{"compound": "Al3Li", "space_group": "Pm-3m", "system": "single additional Al atom, in a Li site, the original Li pushed off it", "method": "RPBE + defect scattering theory", "remark": "not checked against measurements; less reliable, as a host atom has left its site", "dρ_0/dc (c → 0) [μΩ cm per at.%]": 4.03}
{"compound": "amorphous HfO2 bearing 6.7 fluorine atoms per square nanometer", "system": "F atom (bonded to Hf of the surface; one of 2 alike) of reacted NF3 (split into NO (with O from the slab, with no bond to the surface) and 3 × F (on Hf)), θ = 0.84 nm⁻²", "method": "PBEsol ΔSCF on r²SCAN+rVV10 geometries", "remark": "not checked against measurements; one small patch, and a learned potential made the glass; the surface is metastable, as it has a lower form; other products may be lower", "F 1s core-level shift (CLS) from the line of F bound to N in gas-phase NF3 [eV]": -4.76}
{"compound": "H loss from SiHCl3* to give SiCl3* and H* on the Si-terminated (110) facet of Mo3Si already carrying 14.8 F adatoms per nm²", "system": "surface cell area 1.35 nm²", "method": "optB88-vdW//rev-vdW-DF2", "remark": "the same calculation in rev-vdW-DF2 missed its lab check on clean surfaces' barriers; the surface itself rearranges; the layer rearranges into a lower form than its reference; the layer has a lower arrangement that the search missed; counts from the reactant's rearranged layer; the top may be too high, as its layer is in a higher form than the reactant's; may include a further rebuilding of the surface; the barrier may be too low, as DFT didn't follow the whole path", "activation barrier relative to the adsorbed reactant [eV]": 1.58}
{"compound": "GaN(10-10) with 6.1 × 10¹⁴ OH cm⁻² replaced by F, starting from one OH per top Ga and one H per top N", "system": "0.99 nm² surface cell", "method": "HSE06//r²SCAN+rVV10", "valence band maximum of the slab's upper half relative to vacuum [eV]": -8.66, "LUMO energy of the top half of the slab with respect to the vacuum level [eV]": -4.83}
{"compound": "initially bare rutile GeO2(110), after replacing 2.8 O per nm² by 2 F each", "system": "reaction O(surface) + 2 HF(g) → 2 F(surface) + H2O(g), 1.07 nm² cell", "method": "RPBE//r²SCAN+rVV10", "remark": "not checked against measurements; sensitive to the slab's thickness", "avg. reaction energy, zero to current coverage [eV]": -0.93, "mean energy of reaction for raising the coverage from 1.9 per nm² to this value [eV]": -0.79}
{"compound": "diamond cubic Si", "space_group": "Fd-3m", "system": "Mn on Si's site, charge +1, 2 unpaired electrons, no free-carrier scattering", "method": "PBEsol (partly with r²SCAN force constants) + T-matrix and Boltzmann transport", "remark": "the same calculation in r2SCAN missed its lab check on dopants that give free carriers; leaves out scattering by the defect's spin or reorientation; rough, as it's largely extrapolated to long waves; from a small supercell, whose images affect the defect strongly; sensitive to a small gap between the defect's levels", "kL (300 K, defect conc. 1e21 cm⁻³) [W/m-K]": 25.2}
{"compound": "interstitial H near the interface of SiO2 on Si(111)", "system": "0.1 Å into the amorphous SiO2 from interface 1, bonded to 2 Si at charge +1, bonded to 1 Si at charge -1", "method": "TASK", "remark": "one site in one model; its rebonding leaves an atom further out short of a bond; the same calculation in HSE06 missed its lab check", "+1/-1 trap level above the silicon valence band edge [eV]": 0.38}
{"compound": "monoclinic ZrO2", "space_group": "P2_1/c", "system": "Mg-for-Zr substitution complexed with a Nb-for-Zr substitution, charge -2, spin 1/2, about C1 symmetry, nucleus: O with 1 Zr at 1.98 Å, 1 Nb at 1.99 Å and 1 Mg at 2.16 Å, 1.99 Å from the atom with the most spin", "method": "PBEsol on HSE06 geometries", "¹⁷O Fermi contact term [MHz]": 4.72, "¹⁷O anisotropic HFCC A_aniso (A∥ = A_iso + 2A_aniso) [MHz]": -3.26, "∫(ρ↑ − ρ↓) dV over the atom's Voronoi cell [electrons]": 0.035}
{"compound": "the gas-phase reaction Hf(MeCp)2(CH3)2 + SiH(NH2)3 → HfH(MeCp)2(CH3) + Si(CH3)(NH2)3", "system": "second reactant: a molecular model of a hydride on nitride; surface modeled: silicon nitride", "method": "r²SCAN-D4//ωB97X-D3(BJ)", "remark": "not checked against measurements", "enthalpy of the singlet transition state relative to the separated reactants at 298 K [kJ mol⁻¹]": 66.9}
{"compound": "additional Zn atom in BPSG containing three B and two P atoms for every 14 Si atoms", "system": "EF at midgap", "method": "r²SCAN+rVV10 on r²SCAN geometries", "remark": "not checked against measurements; the glass is a bond-switching model; no lower charge was tried", "most stable charge state [e]": 0.00}
{"compound": "amorphous ZnSnO3 network", "system": "reaction Zn-O + H2 → Zn-H + H-O of one molecule with one Zn-O bond, one reaction site chosen for a low transition state: 2 Å bond, attacked Zn 4-fold coordinated by O, leaving O linked to 1 Zn and 2 Sn, making angles of 102° and 117° with the bond", "method": "transition-state theory on r²SCAN+rVV10", "remark": "not checked against measurements; a learned potential made the glass; other bonds change too; reducing the cations instead may be far more favourable; no tunnelling or back reaction", "log10 of the pre-exponential factor in s⁻¹ at 25 °C, including the zero-point contribution": 14.0, "log10 of the pre-exponential factor in s⁻¹ at 400 °C, including the zero-point contribution": 13.5, "log10 of the pre-exponential factor in s⁻¹ at 900 °C, including the zero-point contribution": 13.3}
{"compound": "amorphous In-Ga-Zn oxide (In:Ga:Zn = 1:1:4)", "system": "Zn atom (neighbours O at 1.88, 1.89 and 1.91 Å; nearest metal Zn at 2.87 Å; 2.3 Å from the defect) at an O vacancy holding one H (charge 0; as H on metal; the missing O was bonded to 1 Ga and 2 Zn; nearest metals Ga at 1.9 Å, Zn at 2.0 Å, Zn at 2.3 Å, In at 2.8 Å and Zn at 3.5 Å)", "method": "HSE06 on r²SCAN geometries", "remark": "not checked against measurements; a learned potential made the glass; it may ionize in a larger cell; the isotropic part lacks core polarization; this form is never the stable one in HSE06", "⁶⁷Zn isotropic hyperfine parameter A_iso [MHz]": 14.5, "principal ⁶⁷Zn HFCC (smallest in magnitude) [MHz]": 13.1, "⁶⁷Zn HFC tensor principal value of intermediate magnitude [MHz]": 13.6, "largest-magnitude ⁶⁷Zn A-tensor principal component [MHz]": 16.8}
{"compound": "single Al atom adsorbed on the Ag(111) surface at a biaxial tensile strain of 1.5%", "method": "r²SCAN+rVV10", "remark": "not checked against measurements", "adatom migration barrier for hopping in the most favorable direction [eV]": 0.059, "energy barrier for the exchange mechanism with a surface atom [eV]": 0.615}
{"compound": "amorphous gallium-zinc oxide (1:1 Ga:Zn)", "system": "Ga atom (bonded to 4 O at 1.79 to 1.88 Å), quenched, defect-free, sample ID 4", "method": "r²SCAN with semicore states", "remark": "such values missed their lab check; a learned potential made the glass", "⁷¹Ga quadrupole coupling constant (C_Q) [MHz]": 16.0}
{"compound": "2H-stacked WSe2 (P63/mmc) in which titanium substitutes for 4.17% of the tungsten atoms (impurity density 6.7×10²⁰ cm⁻³)", "system": "layered bulk, neutral dopants in a periodic supercell, undoped r2SCAN+rVV10 lattice parameters, without SOC", "method": "TASK on r²SCAN+rVV10 geometries", "remark": "not checked against measurements; its carriers are neither clearly free nor bound; the valence band edge is ill-defined", "doping-induced shift of the lowest level of the split valence band edge (minority spin) [eV]": -0.429, "share of the valence-band-edge spectral weight in its lowest-energy split component (minority spin) [%]": 25, "change in energy with doping of the next-to-lowest level split from the top of the valence band, for minority spin [eV]": 0.267, "spectral weight of the second-lowest VBM-derived level (minority spin) [%]": 74}
{"compound": "beta-Si3N4", "system": "In-for-Si substitution, q = -1", "method": "r²SCAN + T-matrix", "remark": "not checked against measurements; the defect's scattering is probably a little low; a charged defect's resonance can depend on the cell's size; this method makes the pure crystal's conductivity far too high", "lowest resonant phonon-scattering frequency, sharp or broad, from the scattering phase shifts [THz]": 3.5}